Within PBEsol, a Ti atom occupying a Zr lattice site (Ti_Zr) in Mg2 Ni9 Zr1 in R-3m, #166 (on 1 of 4 sublattice sites) (remark: doubtful) is found to have a spin polarization around the Fermi energy of -9.59 %, a total magnetic moment per cell of 4.959 μB and a max. atomic spin moment m_s of 0.163 μB. Within SOGGA11, a neutral Ni-on-Pt antisite (site 2 of 2) in MnFePt2Ni12 in P4/mmm (32-atom cell) (remark: doubtful: the average over energy may be far from the value at the Fermi level itself, and can even change the other way) is found to have a spin polarization around the Fermi energy of -32.11 %. A substitutional Co atom (Co_Ir) in fcc Ir (x_Co = 12.5%) was studied in rSCAN, where its spin polarization around the Fermi energy equals -1.64 %. Within r2SCAN, Cu substituting for Ni (site 4 of 5) in MoNi14Ge in P4/mmm (1 in 28) (remark: doubtful: the average over energy may be far from the value at the Fermi level itself, and can even change the other way) is found to have a spin polarization around the Fermi energy of -49.73 %. Within PBEsol, Ge6 Rh7 Yb4 in Im-3m, #229 is found to have a spin polarization around the Fermi energy of -22.91 % and a max. atomic spin moment m_s of 0.227 μB. Within r2SCAN, the (110) S4 Sn1 V1 surface in Imma, #74 (slab thickness = 4.9 Å) (remark: doubtful) is found to have a spin polarization around the Fermi energy of 29.47 %. Within r2SCAN, a neutral H interstitial (H_i) in Al1 Co5 Mo1 Ta1 in Amm2, #38 (cell size N_atoms = 32) (remark: doubtful) is found to have a spin polarization around the Fermi energy of 6.34 %, a total magnetic moment per cell of 4.912 μB and a max. atomic spin moment m_s of 1.248 μB. Within r2SCAN, an Ag atom occupying a Co lattice site (Ag_Co) in L21 Co2FeAl (x_Ag = 12.5%) (remark: doubtful) is found to have a spin polarization around the Fermi energy of 5.64 %. Neutral Ti on the Al site (Ti_Al) in Al1 Co1 Pt1 Ti1 in I-4m2, #119 (cell size N_atoms = 32) was studied in r2SCAN, where its spin polarization around the Fermi energy equals 26.93 % and its max. atomic spin moment m_s equals 0.966 μB. Within PBEsol, a Mn atom occupying a Fe lattice site (Mn_Fe) in Fe3 Te8 in R-3, #148 (on 1 of 9 sublattice sites) (remark: doubtful) is found to have a spin polarization around the Fermi energy of -27.75 %. The (11-20) surface of TaCrGaC in P-3m1 (7.5 Å film) was studied in r2SCAN (remark: doubtful: differences from other cells or methods may come from unequal k-meshes, smearings or other settings), where its spin polarization around the Fermi energy equals 20.44 % and its max. atomic spin moment m_s equals 2.645 μB. Within r2SCAN+D3(BJ)-ATM, F6 Os1 Rb2 in Fm-3m, #225 is found to have a spin polarization around the Fermi energy of -100 % and a max. atomic spin moment m_s of 1.180 μB.